Calculated properties

Formula	Case	Method	Remark	Quadrupole coupling eQVzz/h of ⁷⁵As [MHz]
GaAs	gallium–arsenic divacancy (VGa–VAs), charge +1, spin 1/2, about Cs symmetry, nucleus: As with 4 Ga at 2.45 to 2.47 Å, 4.06 Å from the atom with the most spin	PBEsol on HSE06 geometries	sensitive to the k-mesh; rough, as it's sensitive to the k-mesh	7.16